First-principles data

When CuHg2BS4 (I-4) (at 300 K) is calculated with r2SCAN, the median free path (heat carriers) is 22 nm, the median speed (heat carriers) is 1.7 km/s and the median lifetime (heat carriers) is 9.9 ps.
We ran r2SCAN on pyrochlore Nd₂O₇Sn₂ (T = 600 K) and found that its median free path (heat carriers) is 42 nm, its median speed (heat carriers) is 3.4 km/s and its median lifetime (heat carriers) is 12 ps.
When CuF₂MoO₃ (P2₁/m) (T = 300 K) is calculated with r2SCAN, the median free path (heat carriers) is 3.4 nm, the median speed (heat carriers) is 2.7 km/s and the median lifetime (heat carriers) is 1.3 ps.
We ran r2SCAN on Hf2FePtSb2 (I-42d) (at 600 K) and found that its median free path (heat carriers) is 33 nm, its median speed (heat carriers) is 2.4 km/s and its median lifetime (heat carriers) is 13 ps.
When AgFeO₄ (P1̄) (T = 300 K) is calculated with r²SCAN+U, the median free path (heat carriers) is 29 nm, the median speed (heat carriers) is 2.7 km/s and the median lifetime (heat carriers) is 9.9 ps.
We ran r2SCAN on ilmenite NaSbO3 (R-3) (at 300 K) and found that its median free path (heat carriers) is 40 nm, its median speed (heat carriers) is 3.3 km/s and its median lifetime (heat carriers) is 12 ps.
When AsFeP (Pmn2₁) (T = 300 K) is calculated with r2SCAN, the median free path (heat carriers) is 63 nm, the median speed (heat carriers) is 3.5 km/s and the median lifetime (heat carriers) is 18 ps.
We ran r2SCAN on NaLa2IrO6 (P21/c) (at 600 K) and found that its median free path (heat carriers) is 12 nm, its median speed (heat carriers) is 2.5 km/s and its median lifetime (heat carriers) is 5.0 ps.